Simulation summary

crystal; system; method; remark; decrease in the lattice contribution to the thermal conductivity at 300 K [%]; defect contribution to the thermal resistivity at 300 K [m K/kW]
4H-SiC; magnesium interstitial (Mg_i), 4H, q = +2, n_def = 1×10²⁰ cm⁻³, without phonon-carrier scattering, isotropic average; HSE06 (partly with r2SCAN force constants) + T-matrix and Boltzmann transport; "the same calculation in r2SCAN missed its lab check on dopants that give free carriers; the defect's scattering is probably a little low; from a small supercell, whose images affect the defect strongly"; 38; 1.3